DFT results

Calculations on ordered Hf0.5Zr0.5O2 (P-4m2, No. 115) (biaxially strained by -1% in the (001) plane) with PET-OMat-S (machine-learned potential) yield an atomic volume of 11 Å³ per atom.